Simulation summary

HfO2 [Pca2_1, no. 29], La_Hf–Y_Hf pair, charge -1, spin 1/2, about C1 symmetry, nucleus: Hf with 7 O at 2.04 to 2.23 Å, 3.02 Å from the atom with the most spin
functional: r2SCAN on HSE06 geometries
remark: this charge is never the stable one; the electron may be partly the host's own
spin density integrated over the atom's Voronoi cell: -0.005 electrons

4H-SiC [P63mc], Mg on Si's site next to Ti on Si's site, 4H polytype, charge 0, spin 1, on the quasi-cubic site of Si and the quasi-cubic site of Si, about C1 symmetry, nucleus: Si with 4 C at 1.86 to 1.88 Å, 1.86 Å from the atom with the most spin
functional: PBEsol on HSE06 geometries
remark: the ground state is unsure
spin density integrated over the atom's Voronoi cell: 0.008 electrons